DFT results

Crystal	Space group	System	Functional	Remark	Result
elementary step cyclo[CCCH2CH2CCCH2CH]* + O* -> cyclo[CCCH2CH2CCCHCH]* + OH* on the Ru(0001) surface	-	-	rev-vdW-DF2	not checked against measurements	ΔE of reaction with adsorbates at infinite separation 0.45 eV
baddeleyite-type hafnia	-	point defect Rh(Hf), total magnetic moment 1 μB for q = -2 and 0 μB for q = -3, metastable configuration at q = -2	DFT-r2SCAN	the host also self-traps holes; such barriers missed their lab check, and real ones can be far lower	Marcus activation energy for hole capture by the defect in charge state -3 1.75 eV
amorphous InGaZnO4	-	reaction Zn-O + H2O → Zn-OH + H-O of one molecule with one Zn-O bond, at one 1.97 Å bond picked for a low transition state, with the attacked Zn bonded to 4 O, and the leaving O to 2 Zn and 2 In at angles of 84°, 113° and 166° to the bond	r2SCAN+rVV10	this method missed its lab check on reaction energies; a learned potential made the glass; other bonds change too; the search is unsure in glasses with a metal; the attacked bond doesn't fully break	G(products) − G(reactants) at 25 °C with each gas at 1 bar 0.09 eV; G(products) − G(reactants) at 400 °C with each gas at 1 bar 0.72 eV; G(products) − G(reactants) at 900 °C with each gas at 1 bar 1.53 eV
a 4-atom Ag cluster on bare Ge(100), with buckled dimers (p(2×2))	-	lowest form found, unreacted with the surface	r2SCAN+rVV10	this method missed its lab check; may include a change of the surface itself; an atom lies within the surface	E_detach (one atom to an isolated adatom) 0.68 eV
GaN (gallium nitride)	-	point defect O(i), charge -1, spin 1/2, about Cs symmetry, nucleus: N with 4 Ga at 1.83 to 2.27 Å and 1 O at 2.10 Å, with the most spin	r2SCAN on HSE06 geometries	this charge is never the stable one; in a test radical the isotropic part was over 25% off the all-electron value	isotropic ¹⁴N hfcc 45.7 MHz; ¹⁴N dipolar HFCC A_dip (A∥ = A_iso + 2A_dip) 32.1 MHz
amorphous Si2N2O (1.7 NH2/nm², 3.4 OH/nm², 3.4 NH/nm²)	-	reaction N-H* + Si3H8 → N-SiH2(SiH3)* + SiH4, supercell area of 1.18 nm²	optB88-vdW//r2SCAN+rVV10	r2SCAN+rVV10 missed its lab check on barriers; its edge-sharing tetrahedra may be unusually reactive; one patch of a glass that a learned potential made; the slab has a lower form	Ea from the adsorbed state 1.68 eV; energy of the transition state with respect to the separated reactants 0.96 eV
non-crystalline TiO2 with 4.1 surface OH groups per square nanometer	-	MoCl5 adsorbed on a full inhibitor layer of bis(dimethylamino)dimethylsilane (bound by SiMe2(NMe2)2 + H* → SiC4H12N* + C2H7N; 2.0 per nm²), less one molecule per cell,, supercell area of 1.46 nm²	transition-state theory on HSE06-D3(BJ)//r2SCAN+rVV10	not checked against measurements; one patch of a glass that a learned potential made; with estimated vibrations	Arrhenius activation energy for molecular desorption (400 °C) 1.64 eV; log10(k_des/s⁻¹) for molecular desorption at 250 °C 1.9; log10(k_des/s⁻¹) for molecular desorption at 400 °C 5.5; log10(k_des/s⁻¹) for molecular desorption at 550 °C 7.7
gaseous Ga(OH)	-	name: hydroxogallium	B2GP-PLYP-D3(BJ)//ωB97X-D3(BJ)	not checked against measurements	IE_v 9.67 eV; ionization energy (adiabatic) 9.57 eV
C40 vanadium disilicide	No. 180	no grain boundaries, completely diffuse surface scattering, orientation average	RPBE + a Boltzmann size-effect model	not checked against measurements; its bulk resistivity comes from a calculation that missed its lab check	resistivity of a 5 nm wide square wire at 295 K 93.7 micro-ohm cm; resistivity of a 10 nm wide square wire at 295 K 74.9 micro-ohm cm; resistivity of a 20 nm wide square wire at 295 K 65.6 micro-ohm cm; resistivity of a 50 nm wide square wire at 295 K 60.3 micro-ohm cm
Zr-doped polar orthorhombic HfO2 (Pca2₁) with Zr on 25% of cation sites	-	fully relaxed Hf24Zr8O64 supercell, one special quasi-random structure	r2SCAN+rVV10	-	effective coordination number of zirconium 6.8; average bond length of Zr 2.145 Å; effective coordination number of hafnium 6.8; average bond length of Hf 2.133 Å; effective coordination number of oxygen 3.4; average bond length of O 2.134 Å
β-Si3N4(0001) with 6.0 NH2 and 6.0 NH per nm²	-	surface N atom (bonded to 2 Si, and to Hf of the adsorbate; 1.4 Å below the adsorbate-free surface's top heavy atom) beside the adsorbed product of the step Hf-N-H* + SiH2I2 → Hf-N-SiH2I* + HI (earlier: HfCl4 binds at N-H and loses Cl as HCl, then NH3 replaces the grafted group's Cl with NH2, releasing HCl (three times)), coverage 0.67 per nm²	HSE06 ΔSCF on r2SCAN+rVV10 geometries	its lab check passed, but had no case like this; the product may have lower forms	EB(N 1s) (adsorbate-free surface E_vac = 0, calibrated to one experimental line) 399.63 eV; nitrogen 1s core-electron binding energy shift (ΔCEBE) from the same level in the substrate -0.81 eV
bare Mo(110)	-	ordered monolayer of the phosphonic acid C6H7O3P (R-PO(OH)2 → RPO3* + H2, R = phenyl), 3.58 molecules per nm², 1 per cell	optB88-vdW on rev-vdW-DF2 geometries	not checked against measurements; noisy by about 0.05 eV	φ (uncoated substrate) 4.86 eV
gas-phase dissociative electron attachment e⁻ + Si(O)MeCl → SiOCl + CH3⁻	-	-	B2GP-PLYP-D3(BJ)//ωB97X-D3(BJ)	not checked against measurements	thermodynamic threshold (T = 0 K) 3.64 eV
α-cristobalite SiO2(101) with 4.9 single silanols per nm²	-	reaction O-SiMe2(NMe2)* → O-SiHMe2* + MeN=CH2 (β-hydride elimination; following O-H* + SiMe2(NMe2)2 → O-SiMe2(NMe2)* + HNMe2; the grafted Si is bonded to one O of the surface), 1.63 nm² cell	RPBE//r2SCAN+rVV10	not checked against measurements	reaction energy to the separated products 1.48 eV; ΔE_rxn (adsorbed products, before desorption) 1.60 eV; E_des of the gaseous product -0.13 eV
Al2O3 (amorphous)	-	reaction Al-O + HCl → Al-Cl + H-O of one molecule with one Al-O bond, attack at the Al of one AlO5 unit, 1.83 Å bond taken as typical, leaving O shared by 3 Al at 98° and 107° to this bond	r2SCAN+rVV10	this method missed its lab check on reaction energies; a learned potential made the glass; other bonds change too; the search is unsure in glasses with a metal; the molecule falls apart with no barrier; the attacked bond doesn't fully break	G(products) − G(reactants) at 25 °C with each gas at 1 bar 4.21 eV; G(products) − G(reactants) at 400 °C with each gas at 1 bar 4.83 eV; G(products) − G(reactants) at 900 °C with each gas at 1 bar 5.62 eV
Sr-Hf co-doped wurtzite AlN with 4.17% Sr and 4.17% Hf on the cation sites	-	fully relaxed Al44Sr2Hf2N48 supercell, one special quasi-random structure	r2SCAN+rVV10	-	basal-plane static dielectric constant at fixed strain 8.39; c-axis static dielectric constant, strain-clamped 10.87
clean C54-TiSi2(001) surface	-	reaction Hf(NMe2)4 → C8H23HfN4* + H* (by C-H scission; Hf(NMe2)4 = tetrakis(dimethylamido)hafnium) at a full inhibitor layer of butanal (bound by butanal → C4H7O* + H*; 3.8 per nm²), 1.57 nm² periodic slab, gas held at 10 Pa	transition-state theory on r2SCAN+rVV10	not checked against measurements; a product has no bond to the surface, and might desorb; an unconfirmed saddle; assumes that the H is carried off; the inhibitors move aside, over an unknown barrier; the slab has a lower form; with estimated vibrations	log10 of the net turnover frequency in s⁻¹ at 150 °C, neglecting competing reactions -8.5; log10 of the net turnover frequency in s⁻¹ at 250 °C, neglecting competing reactions -8.3; log10 of the net turnover frequency in s⁻¹ at 350 °C, neglecting competing reactions -8.1
Si (silicon)	-	C(i)–O(i) center, overall spin moment 1 μB when the defect charge is +1, 0 μB when it is 0	DFT-r2SCAN	such barriers missed their lab check, and real ones can be far lower	height of the crossing point above the initial-state minimum in the configuration coordinate diagram, electron capture at q = +1 0.97 eV; ΔEb for e⁻ capture (Marcus), initial charge state +1 0.85 eV; Eb,p (classical, CC diagram, q = 0 before capture) 0.04 eV; Marcus activation energy for hole capture by the defect in charge state 0 0.03 eV
elementary step RhCl(PF3)2* → RhCl(PF3)* + PF3* on Rh(111) at an Cl precoverage of 6.4 nm⁻²	-	A = 1.57 nm²	harmonic transition-state theory on optB88-vdW//rev-vdW-DF2	the same calculation in rev-vdW-DF2 missed its lab check on clean surfaces' barriers; the saddle has no imaginary mode on a rigid slab; any barrier to entering the layer is left out; the saddle is mainly another motion than the bond's breaking; may be too fast, as any rise to the separated fragments isn't counted	log10 of the reactive uptake coefficient at 300 °C, excluding site blocking by the layer 0.0
otherwise H-covered 4H-SiC(11-20)	-	reaction PH2* → PH* + H* (decomposition of an adsorbed fragment; the group's H moves to a surface C atom that is bonded to its site) at two bonded surface atoms (Si-PH2 and bare C), surface supercell of 1.07 nm²	ωB97M-V//r2SCAN+rVV10 with a CCSD(T) cluster correction	r2SCAN+rVV10 missed its lab check on barriers	forward reaction barrier, Ea,fwd 1.07 eV; reverse reaction barrier 2.02 eV
an isolated pair of neutral O and I atoms	-	lowest electronic state found	scalar-relativistic r2SCAN	-	HOMO energy at 0.2 Å -2.45 eV; HOMO energy at 0.25 Å -2.60 eV; HOMO energy at 0.3 Å -3.01 eV; HOMO energy at 0.35 Å -3.90 eV; HOMO energy at 0.4 Å -4.30 eV; HOMO energy at 0.45 Å -3.91 eV
aqueous [Ti(C6H6NO6)(OH)(H2O)]	-	distorted octahedral, singlet, ligand bound by 1 amine N and 3 carboxyl O; ligand, in any protonation state: nitrilotriacetate	B3LYP-D4/C-PCM with no outer waters	-	harmonic wavenumber of the highest-frequency mode 3814 cm^-1
regular hafnium-oxygen bond near the interface of amorphous HfO2 on amorphous InGa3Zn2O8	-	1.6 Å into the amorphous HfO2 from interface 2, total charge 0, reaction: Hf-O + HF → Hf-F + H-O	HISS	one path at one site in one model; the start was held apart, and is no minimum; not checked against measurements	EIS − E(site⁰) − E(HF, gas) 0.85 eV
hydrolytic cleavage of the tantalum–oxygen bond of the Ta2O5 model compound TaO(OH)2-OTaO(OH)2 by H3O⁺ in aqueous acid	-	reactants plus 2 explicit H2O, etchant conc. 1 M, hydrolysis route	ωB97M-V/C-PCM//B3LYP-D4	this method missed its lab check; the metal has fewer neighbors than in many solids, so may react far more easily than its film; the metal may hold too few waters; ωB97M-V's barriers on metals are below measured ones; forms with a further bridge, which can be much lower, were left out	effective activation Gibbs energy at 25 °C (maximum rise above the lowest preceding minimum, reactants included) 91.7 kJ/mol; log10 k (Eyring, per bond, k in s⁻¹, 25 °C, 1 M etchant) -3.3
CH3C(O)N(a) → CH3CN(a) + O(a) on the Cu(111) facet	-	-	optB88-vdW//rev-vdW-DF2	not checked against measurements	ΔE of reaction with adsorbates at infinite separation 0.81 eV
bare W(110) slab	-	reaction Hf(NEtMe)4 → C12H31HfN4* + H* (by C-H scission; Hf(NEtMe)4 = tetrakis(ethylmethylamido)hafnium) at a full inhibitor layer of ethanol (bound by EtOH → C2H5O* + ½ H2; 6.7 per nm²), 1.48 nm² periodic slab, gas held at 10 Pa	transition-state theory on r2SCAN+rVV10	not checked against measurements; an unconfirmed saddle; the inhibitors move aside, over an unknown barrier; with estimated vibrations	Arrhenius activation energy referenced to the adsorbed state at 250 °C 2.40 eV; log10 of the frequency factor for reaction of the adsorbed molecule in s⁻¹ at 250 °C 9.4; log10 k_fwd (k_fwd in s⁻¹, adsorbed reactant) at 250 °C -13.7; log10 of the rate constant of the reverse reaction in s⁻¹ at 250 °C 1.5; log10 of the reactive sticking probability at 250 °C -27.5
GaEt3 adsorbed on bare CoSi2(111), ending in a Si-Co-Si trilayer	-	intact molecule, surface coverage 0.91 nm^-2	r2SCAN+rVV10	at best metastable, as a reacted form is lower in r2SCAN+rVV10	deformation energy of the surface 0.01 eV; energy cost of distorting the adsorbate from its free geometry to its adsorbed geometry 0.39 eV; adsorbate-surface interaction energy E_int at the adsorbed geometry -1.26 eV; nonlocal vdW term of the adsorption energy -0.61 eV
palladium (110) surface, bare before adsorption, with 9.3 × 10¹⁴ Cl atoms/cm² adsorbed	-	cell area 0.86 nm²	RPBE//r2SCAN+rVV10	a rebuilt layer, which a real surface needn't reach; its electronic state is in doubt; r2SCAN+rVV10 missed its lab check on level shifts; r2SCAN+rVV10's magnetism here may be an artefact	work function (WF) 5.78 eV; shift in work function (ΔΦ) caused by the surface modification 1.23 eV
gaseous Pd(OH)2	-	name: dihydroxopalladium	B2GP-PLYP-D3(BJ)//ωB97X-D3(BJ)	not checked against measurements	IE_v 10.24 eV; ionization energy (adiabatic) 9.99 eV; vertical EA 2.39 eV; electron affinity (adiabatic) 2.55 eV; anion VDE 2.73 eV
splitting of chemisorbed SiHI3 into adsorbed SiI3 and a hydrogen adatom on Si-terminated NiSi2(111)	-	-	harmonic transition-state theory on optB88-vdW//rev-vdW-DF2	the same calculation in rev-vdW-DF2 missed its lab check on barriers	log10 of the forward rate coefficient in s⁻¹ at 200 °C 8.5; log10 of the forward rate coefficient in s⁻¹ at 300 °C 9.3; log10 of the forward rate coefficient in s⁻¹ at 400 °C 9.9; log10 kb (s⁻¹ per site, unit coverages) at 300 °C 0.7; log10 of the reactive uptake coefficient per gas-surface collision at T = 300 °C -1.3
pair of neutral Ar and In atoms in vacuum	-	zero of energy at infinitely separated atoms, lowest electronic state obtained	scalar-relativistic Hartree-Fock	not checked against measurements	E_int at R = 1.2 Å 69.35 eV; E_int at R = 1.3 Å 48.71 eV; E_int at R = 1.4 Å 34.24 eV; E_int at R = 1.5 Å 24.07 eV; E_int at R = 1.6 Å 16.96 eV; E_int at R = 1.8 Å 8.583 eV